First-principles data

Si3N4 on polar Al0.25Ga0.75N surfaces, Si atom (bonded to 4 N at 1.71 to 1.81 Å; 1.8 Å from the defect's centre; 4.3 Å into the amorphous Si3N4 from the interface at the N face (000-1) of Al0.25Ga0.75N) at an N dangling bond (backed by two Si) (charge +1; 3.4 Å into the amorphous Si3N4 from the interface at the N face (000-1) of Al0.25Ga0.75N) in a stack by r²SCAN ΔSCF on HSE06 geometries (remark: atoms' shifts narrowly missed their lab check; one small model of the interface; the defect has rebonded away from its first site; the frozen core made Si's shifts 12% too large in test molecules) => core-level Si 2p binding-energy shift (relative to the mean line inside the amorphous Si3N4 without the defect) 0.63 eV
4H-silicon carbide, selenium substituting for carbon (Se_C), 4H polytype, charge 0, on the C site with 4 Si at 1.88 to 1.90 Å, atom: Si with 3 C at 1.86 Å, 1 Se at 2.47 Å and 3 Si at 2.50 to 2.51 Å, 2.5 Å from the defect by r²SCAN ΔSCF (remark: such values missed their lab check; the frozen core may make Si's shifts 10 to 20% too large) => core-level Si 2p binding-energy shift (relative to the same site in the perfect crystal) -1.07 eV, core-level Si 2p binding-energy shift (relative to the mean over Si's sites in the perfect crystal) -1.09 eV, initial-state part of the Si 2p shift (relative to the same site in the perfect crystal) -0.59 eV, final-state (screening) part of the Si 2p shift (relative to the same site in the perfect crystal) -0.48 eV
HfSiO4 (hafnium silicate) (I41/amd), boron substituting for silicon adjacent to antisite silicon on the hafnium sublattice (B_Si–Si_Hf), charge -1, atom: Si with 5 O at 1.70 to 1.91 Å, part of the defect by r²SCAN ΔSCF (remark: such values missed their lab check; the frozen core may make Si's shifts 10 to 20% too large) => core-level Si 2p binding-energy shift (relative to the perfect crystal) 1.52 eV, initial-state part of the Si 2p shift (relative to the perfect crystal) 1.82 eV, final-state (screening) part of the Si 2p shift (relative to the perfect crystal) -0.30 eV
Si4O5N2 layer on the (001) surface of silicon, Si atom (bonded to 2 N at 1.84 to 1.85 Å and 2 Si at 2.35 to 2.54 Å; 1.5 Å from the defect's centre; 1.4 Å into the amorphous Si4O5N2 from the interface) at an N vacancy (charge +1; 1.6 Å into the amorphous Si4O5N2 from the interface) in a stack by HSE06 ΔSCF (remark: atoms' shifts narrowly missed their lab check; one small model of the interface; the frozen core made Si's shifts 12% too large in test molecules) => core-level Si 2p binding-energy shift (relative to the same atom without the defect) 0.04 eV